DFT results

compound, case, functional, shortest nonbonded distance from adsorbate O to surface H [Å]
"W(CO)6 adsorbed on Si(111), with one CH3 on each top Si atom", "coverage 0.87 per nm², intact", r2SCAN+rVV10, 2.71